{"compound": "wurtzite boron monophosphide", "space_group": "P6₃mc, no. 186", "system": "(101̄0) facet, 5.5 Å film", "method": "PET-OMat-S (machine-learned potential)", "E_surf [J/m^2]": 1.48}
{"compound": "ordered GaP₀.₅As₀.₅", "space_group": "P3m1, no. 156", "system": "(112̄0) facet, 5.9 Å film", "method": "DFT-PBEsol", "calculated E_gap [eV]": 0.85, "experiment": "bulk GaP0.5As0.5 (alloy, F-43m): band gap 2.05 eV"}
{"compound": "ordered Hf₀.₅Zr₀.₅N", "space_group": "I4₁/amd, no. 141", "system": "(0 0 1) facet, 9.1 Å film", "method": "DFT-PBE", "electronic density of states near the Fermi level (within about 0.2 eV) [states/eV per atom]": 0.416}
{"compound": "TlBi", "space_group": "F-43m", "system": "(110) surface, 5.0 Å film", "method": "DFT-PBE", "electron affinity χ [eV]": 3.88}
{"compound": "hafnium(IV) silicate", "space_group": "F4̄3m, no. 216", "system": "(1 1 0) facet, 11.7 Å film", "method": "DFT-HSE06", "E_vac − E_VBM [eV]": 6.37}
{"compound": "GeC2Si3N8", "space_group": "Pm", "method": "SCAN", "remark": "doubtful: it includes the strain energy of another functional's geometry", "alloy formation enthalpy from the Pm parent compounds Ge₃Si₃N₈ and C₃Si₃N₈ [meV per atom]": -38.40}
{"compound": "zinc-blende cadmium monoxide", "system": "(1 1 0) facet, 7.3 Å film", "method": "MACE-MPA-0 (machine-learned potential)", "E_surf [J/m^2]": 0.71, "experiment": "CdO (Fm-3m): mean surface energy 0.5 J/m² (rough surface enthalpy from heat of dissolution of powder, heat of solution calorimetry)"}
{"compound": "Hf1 N8 Ti6 Zr1", "space_group": "Amm2, no. 38", "method": "SevenNet-0 (machine-learned potential)", "atomic volume [A^3/atom]": 10.3}
{"compound": "AuCu3-type LaBi₃", "method": "vdW-DF2", "calculated E_gap [eV]": 0.00}
{"compound": "clinoenstatite-type magnesium metagermanate", "system": "(0 0 1) facet, 10.2 Å film", "method": "DFT-PBEsol", "average nearest-neighbor distance ⟨dNN⟩ [Å]": 1.807, "extent of the slab's atomic coordinates along the surface normal [Å]": 9.068, "shortest interatomic distance d_min [Å]": 1.721}
{"compound": "hexagonal gallium monotelluride", "space_group": "P6₃/mmc, no. 194", "system": "2D slab, 1 layer", "method": "PBE+D3", "E_vac − E_VBM [eV]": 5.31, "experiment": "GaTe (C2/m): ionisation energy 4.95 eV"}
{"compound": "Al5 Co2", "space_group": "C2/m, no. 12", "system": "(1 0 0) facet, 8.4 Å film", "method": "optB88-vdW", "vacuum work function [eV]": 4.52}
{"compound": "WRuO4", "space_group": "Cmmm", "system": "(100) surface, 10.1 Å film", "method": "RPBE", "electronic density of states near the Fermi level (within about 0.2 eV) [states/eV per atom]": 0.614}
{"compound": "VCl3", "system": "sheet", "method": "SevenNet-l3i5 (machine-learned potential)", "average in-plane Young's modulus Y2D [N/m]": 20.39}
{"compound": "AlInN2", "space_group": "R-3m", "system": "(11-20) surface, 9.2 Å film", "method": "DFT-r2SCAN", "E_vac − E_VBM [eV]": 4.50}
{"compound": "wurtzite lithium iodide", "system": "(101̄0) facet, 7.9 Å film", "method": "DFT-PBE", "average nearest-neighbor distance ⟨dNN⟩ [Å]": 2.691, "extent of the slab's atomic coordinates along the surface normal [Å]": 5.594, "shortest interatomic distance d_min [Å]": 2.650}